- 4H-SiC in P63mc, Cr on Si's site, 4H polytype, charge -1, spin 3/2, on the quasi-cubic site of Si, about Cs symmetry, nucleus: C with 3 Si at 1.83 to 1.86 Å and 1 Cr at 2.00 Å, 2.0 Å from the atom with the most spin, mean of 2 alike: PBEsol on HSE06 geometries isotropic ¹³C hyperfine coupling constant -11.2 MHz, b(¹³C) (where A∥ = a + 2b) -0.90 MHz, site spin magnetisation (Voronoi-cell integration) 0.000 electrons